Q: What does r²SCAN+rVV10 give for a short-circuited RuO2(100)/Hf0.5Zr0.5O2(001)/RuO2(100) capacitor with a polar Pca2_1 film and O-terminated electrodes (8 cation planes thick, ordered alloy, rutile RuO2 strained to fit the film, abrupt single-domain model, polarization counted from cubic fluorite, with 1/2 H added for each outermost cation at its top interface, polarized away from the top interface, at the interface that the polarization points away from) (remark: not checked against measurements; the film reconstructed here)?
A: The areal density of contacts from the film's Zr to the electrode's O is 5.0 per nm², the shortest length of contacts from the film's Zr to the electrode's O is 2.11 Å, the mean length of contacts from the film's Zr to the electrode's O is 2.29 Å, the areal density of contacts from the film's Zr to the electrode's Ru is 6.3 per nm², the shortest length of contacts from the film's Zr to the electrode's Ru is 2.95 Å and the mean length of contacts from the film's Zr to the electrode's Ru is 3.35 Å.

Q: What does TASK give for a Si dangling bond (backed by two O and one Si) with added S near the interface of SiO2 on Si0.75Ge0.25(110) strained to Si (1.4 Å into the amorphous SiO2 from interface 1) (remark: one site in one model; one charge is only metastable; a lower structure may be missing; the passivant also bonds to other atoms; the same calculation in HSE06 missed its lab check)?
A: The transition level above valence band of Si0.75Ge0.25 (+1/0) is -0.17 eV, the transition level above valence band of Si0.75Ge0.25 (+1/-1) is -0.39 eV and the transition level above valence band of Si0.75Ge0.25 (0/-1) is -0.62 eV.

Q: What does RPBE give for H diffusion along the bcc-Mo Σ13 (510)[001] symmetrical tilt grain boundary (remark: the same calculation in r2SCAN missed its lab check)?
A: The energy of the substitutional H above the most stable state of H there is 1.22 eV and the energy of the interstitial H above the most stable state of H there is 0.00 eV.

Q: What does r²SCAN+rVV10 give for Cr on Bi's site in rhombohedral Bi2Se3 (R-3m)?
A: The Bader charge of the Cr atom (defect charge 0) is 1.27 e.

Task: estimate the PBEsol on r²SCAN geometries result for Mg diffusing by the vacancy mechanism in hexagonal Ti2AlN (P6_3/mmc, #194) (substitutional on the Al site, paired with V_Al) (remark: not checked against measurements; activation energies built on it missed their lab check).
Answer: migration barrier (within the (001) plane) 0.78 eV and top of the highest hop in which the guest moves (above the lowest guest-vacancy pair) 0.72 eV

Task: estimate the r²SCAN on HSE06 geometries result for the O–C complex (ON–CB) in cubic boron nitride (F-43m, #216) (charge +1, spin 1/2, about C3v symmetry, nucleus: N with 4 B at 1.54 to 1.56 Å, 3.72 Å from the atom with the most spin, mean of 3 alike) (remark: in a test radical the isotropic part was over 25% off the all-electron value).
Answer: isotropic ¹⁴N hyperfine coupling a 4.59 MHz and axial ¹⁴N hyperfine coupling b (A∥ = a + 2b) 0.48 MHz

Task: estimate the ωB97M-V/SMD//B3LYP-D4 with no outer waters and a literature proton hydration energy result for the aqueous half-reaction [Cu(H3SiO4)2(H2O)4] + e⁻ ⇌ [Cu(H3SiO4)2]⁻ + 4 H2O (ligand, in any protonation state: silicate) (remark: this method missed its lab check; the method's mean absolute error on like measurements is 0.49 V).
Answer: standard reduction potential vs SHE 0.66 V

Task: estimate the HSE06 on r²SCAN+rVV10 geometries result for rs-Zn0.67Mg0.33O with 16.7 cation% Ca (fully relaxed, single Zn24Mg16Ca8O48 SQS) (remark: the same calculation in r2SCAN+rVV10 missed its lab check).
Answer: energy relative to the wurtzite phase 54.7 meV per formula unit

Task: estimate the GGA-PBEsol result for Nb diffusion along the coincidence interface of Ir(111) with Ti-terminated TiN(111) (matched at 16:13 surface cells, rotated by 13.9°, TiN strained by 0.8% and 0.8%) (remark: the same calculation in r2SCAN missed its lab check; an idealized interface; metastable, as the host can rebuild around the defect).
Answer: migration barrier of the pair of substitutional Nb and a vacancy on Ir sites (along [-101]) 2.96 eV and migration barrier of the pair of substitutional Nb and a vacancy on Ir sites (along [1-21]) 2.96 eV

Task: estimate the HSE06 on r²SCAN geometries result for an In atom (bonded to 6 O; 3.64 Å from the defect) at an O vacancy (charge +2; the missing O was bonded to 3 In and 1 Ga; nearest metals In at 2.1 Å, In at 2.2 Å, In at 2.6 Å, Ga at 2.6 Å and In at 3.6 Å) in amorphous InGaO_x (In/Ga = 3/1) (remark: such values missed their lab check, which had only other elements; a learned potential made the glass).
Answer: quadrupole coupling C_Q of ¹¹⁵In 143 MHz

Q: What does PBEsol on rescaled r²SCAN geometries give for Cl at a vacancy trap on the Si sublattice of hexagonal tantalum disilicide (P6_222, #180) (Cl with 5 Ta and 7 Si neighbors) (remark: not checked against measurements)?
A: The binding energy of interstitial Cl to the vacancy (positive if they attract, without zero-point energy) is 5.86 eV and the binding energy of interstitial Cl to the vacancy (positive if they attract, with zero-point energy from r2SCAN) is 5.87 eV.

Task: estimate the harmonic transition-state theory on RPBE//rev-vdW-DF2 result for the fragmentation of adsorbed Mo(CO)2 into Mo(CO) and CO adspecies on Si-terminated Mo5Si3(110) (remark: only an estimate, as no saddle converged).
Answer: log10 of the forward rate constant in s⁻¹ (200 °C) 4.1, log10 of the forward rate constant in s⁻¹ (300 °C) 5.6, log10 of the forward rate constant in s⁻¹ (400 °C) 6.6 and log10 of the backward rate constant in s⁻¹ (300 °C, per site at unit coverages) 6.1

Q: What does RPBE ΔSCF on r²SCAN+rVV10 geometries give for a C atom (bonded to 2 F and C, and to W of the surface; one of 2 alike) of intact adsorbed hexafluorobutadiene on bare (110)-oriented tungsten surface (adsorption density 0.88 nm⁻²) (remark: its lab check passed, but had no case like this; at best metastable, as a reacted form is lower)?
A: The core-level C 1s binding energy (from the Fermi level, calibrated to one measured line) is 287.33 eV.

Task: estimate the CCSD(T)//ωB97X-D3(BJ) result for the silyl-transfer reaction CuI + SiH2Cl2 → Cu(SiHCl2) + HI in the gas phase (remark: not checked against measurements).
Answer: reaction enthalpy at 298 K 103.2 kJ/mol

Q: What does DD-PBE0 on HSE06 geometries give for the vacancy–La complex (VO–LaHf) in HZO (Pc, #7) (polar orthorhombic phase, Hf and Zr in alternate (001) planes, charge -2, spin 1/2, on the O site with 2 Hf and 1 Zr at a mean 2.11 Å, about C1 symmetry, nucleus: Zr with 7 O at 2.00 to 2.29 Å, with the most spin) (remark: hardly checked against measurements for such a metal; much of the isotropic part may be the PAW potential's error; the isotropic part is numerically unsure by about 3 MHz; the orbital term is left out, and may be large; the isotropic part lacks core polarization)?
A: The isotropic ⁹¹Zr hyperfine coupling a is 26.3 MHz.

Q: What does r²SCAN on PBEsol geometries give for amorphous Rh65Ti35 (melt-quenched) (remark: one sample is partly crystalline; a learned potential made the glass)?
A: The density of states at the Fermi level is 0.63 states/(eV atom).

Task: estimate the PBEsol on HSE06 geometries result for the vacancy–Ga complex (VAs–GaAs) in zinc-blende gallium arsenide (F-43m, #216) (charge +2, spin 1/2, about Cs symmetry, nucleus: As with 4 Ga at 2.44 to 2.47 Å, 3.99 Å from the atom with the most spin, mean of 2 alike) (remark: probably depends on the cell's size; the isotropic part lacks core polarization; in a test radical the isotropic part was over 25% off the all-electron value).
Answer: isotropic ⁷⁵As hyperfine coupling a 35.5 MHz and axial ⁷⁵As hyperfine coupling b (A∥ = a + 2b) 23.4 MHz

Q: What does r²SCAN+rVV10 give for a H adatom on Mg(0001) (remark: this method missed its lab check on barriers)?
A: The hopping diffusion barrier in the easiest direction is 0.211 eV.

Task: estimate the HSE result for Mn incorporated on the Hf sublattice (MnHf) in tetragonal hafnium silicate (I4_1/amd, #141) (total magnetic moment 4 μB for q = +1 and 3 μB for q = 0) (remark: the spin is unsure).
Answer: transition level above valence band (+1/0) 0.59 eV and transition level below conduction band (+1/0) 6.65 eV

Q: What does B3LYP-D4/C-PCM give for Ge(OH)3-OGe(OH)3 + F⁻ in water, first intermediate of Ge-O bond cleavage (cluster model of GeO2) (4 further explicit waters, etchant at 1 mol/L, associative path; at this point: adduct)?
A: The Ge-O distance (bond to the leaving group) is 1.847 Å, the Ge-F distance (new bond) is 1.891 Å and the angle between the new bond and the bond to the leaving group is 178 degrees.

Q: What does HSE06 ΔSCF on r²SCAN+rVV10 geometries give for a Mo atom (bonded to 6 C) of intact adsorbed Mo(CO)6 on HfO2(001) (monoclinic, clean surface) (adsorption density 0.95 nm⁻²) (remark: not checked against measurements; the surface is metastable, as it has a lower form; a bond of the surface opens; less sure for a transition metal in a compound)?
A: The core-level Mo 3d5/2 binding-energy shift (relative to Mo bonded to 6 C in gaseous hexacarbonylmolybdenum) is -1.44 eV.

Q: What does r²SCAN+rVV10 on r²SCAN geometries give for (111) cleavage with Cd replacing Ir atoms at the fracture plane in cubic iridium (Fm-3m, #225) (cadmium sheet concentration 3.91/nm², equivalent to 1 in every 4 primitive planar cells, neutral supercell, split at an interlayer distance of 2.22 Å) (remark: the same calculation in r2SCAN missed its lab check)?
A: The change in the relaxed work of separation per Cd atom (its segregation energy from the crystal to the new surface, negative if it embrittles) is -1.52 eV and the relative change in the relaxed work of separation (from the pure crystal's) is -16.1 %.

Q: What does rev-vdW-DF2//r²SCAN+rVV10 give for the reaction Rh(acac)2* + Hacac(g) → Rh(acac)3* + 0.5 H2(g) at the added Rh atom (originally bonded to 3 Rh) on Rh(111) with an adatom (1.55 nm² cell) (remark: not checked against measurements; a state may be metastable; crowded by its periodic images; its electronic state is in doubt; r2SCAN+rVV10's magnetism here may be an artefact)?
A: The reaction energy of the ligand's uptake is -0.57 eV.

Q: What does r²SCAN+rVV10 give for a Cl adatom on Pt(100)?
A: The distance to the nearest Pt atom (at the easiest hop's saddle) is 2.37 Å, the height above the clean surface's outermost atom (at the easiest hop's saddle) is 1.67 Å, the Bader charge (at the easiest hop's saddle) is -0.33 e and the magnitude of its Hirshfeld spin moment (at the easiest hop's saddle) is 0.00 μB.

Task: estimate the r²SCAN molecular dynamics result for the tellurium recoil atom in antimony telluride (tetradymite structure, site with 3 Sb neighbours, 140 atoms, T = 0 K, r2SCAN+rVV10 lattice, knock-on along [-0.48 1 -0.52 -0.01] at 46° to the closest bond direction, path passing 0.2 Å from the Te atom 4.3 Å ahead, one run, E_PKA = 14.3 eV).
Answer: potential energy over the perfect crystal's (at 884.17 fs) 6.34 eV

Q: What does LDA on r²SCAN+rVV10 geometries give for a free-standing Hf0.5Zr0.5O2 slab (parent phase: polar orthorhombic Pca21, orientation: (111), cation layers: 6) (polar axis c, Hf and Zr in alternate planes, with 1 × (OH⁻ added on the positive face and H⁺ added on the negative face), doped with 2 La for Hf and 1 O vacancy per 45 Å² cell, dopants in the middle layers) (remark: not checked against measurements; the doped film is only metastable; sensitive to the arrangement of H; its sign can depend on which middle layer the dopants took)?
A: The change on doping in the vacuum-level step (polarization's positive face minus polarization's negative face) is 0.03 eV.

Task: estimate the LAK on r²SCAN geometries result for an O atom (bonded to 3 In and 2 Zn; to 2 In and 2 Zn without the defect; 3.72 Å from the defect) at an O vacancy with one H 3.4 Å away (charge -1; as H on metal; the missing O was bonded to 3 In and 1 Zn; the metals nearest to the vacant site are In at 1.7 Å, Zn at 2.0 Å, Zn at 2.2 Å, Zn at 2.7 Å and Zn at 3.0 Å) in amorphous InZnO_x (In/Zn = 1/3) (remark: such values missed their lab check; a learned potential made the glass; it may ionize in a larger cell; metals trap two of the electrons, and in HSE06 such forms are almost never as stable as charge +1).
Answer: quadrupole coupling C_Q of ¹⁷O -1.36 MHz

Q: What does PBEsol on r²SCAN geometries give for Rh diffusing by the vacancy mechanism in hexagonal tantalum nitride (P-6m2, #187) (substitutional on the Ta site, paired with V_Ta) (remark: not checked against measurements)?
A: The solute-vacancy binding energy (positive if they attract) is 0.92 eV.

Task: estimate the rev-vdW-DF2//r²SCAN+rVV10 result for the etch step (*O)SiF3 + HF(g) + H2O(g) → *OH + H2O(g) + SiF4(g) (HF breaking the last Si-O back bond, with H2O as the proton's relay; once the site has reacted with 2 HF) on a-SiO2 with a surface fluorine concentration of 4.1 at./nm² (at the silicon atom originally bound to fluorine at 1.56, 1.57 and 1.57 Å and to oxygen at 1.60 Å, with the 1.60 Å bond being cleaved, 1.45 nm² slab model) (remark: not checked against measurements; one patch of a glass that a learned potential made; one site of one small amorphous model; the surface is metastable, as it has a lower form).
Answer: co-adsorption energy of both molecules before reaction (negative if bound) -1.12 eV, reaction energy (from the separated reactants to the separated products) -0.08 eV, reaction energy (from the separated reactants to the adsorbed products, before desorption) -0.82 eV and desorption energy of both gaseous products 0.75 eV

Q: What does PBEsol ΔSCF on r²SCAN geometries give for the vacancy–B complex (VMg–BMg) in cubic magnesium oxide (Fm-3m, #225) (charge -1, atom: Mg with 6 O at 2.02 to 2.53 Å, 3.9 Å from the defect) (remark: such values missed their lab check, which had only other elements; the frozen core may make Mg's shifts 10 to 20% too large)?
A: The core-level Mg 2p binding-energy shift (relative to the perfect crystal) is 0.18 eV.

Task: estimate the HISS result for B on Si's site next to interstitial C in diamond cubic Si (Fd-3m) (net spin 0 μB at charge +1 and 1 μB at charge 0) (remark: such values missed their lab check).
Answer: relaxation energy (charge +1, from the geometry of charge 0) 0.24 eV

Q: What does a mean-field microkinetic model on optB88-vdW//rev-vdW-DF2 (worse than guessing on published processes) give for thermal ALD of CuAl on Al/Cu-terminated η2-CuAl(001) (axes b < c < a) from [CuI]3, then Al(C2H5)3 (doses: 10 Pa for 2 s then 100 Pa for 10 s, with 5 s purges) (remark: this model missed its lab check; growth may be false or begin too cold, as the functionals may put it too far downhill; growth from the precursor alone may be false; unlimited, CVD-like growth from an endless supply of gas, off the film's composition, with solid CuI favoured)?
A: The net Al growth per cycle (200 °C) is 1.8 atoms/nm² and the net Cu growth per cycle (200 °C) is 130 atoms/nm².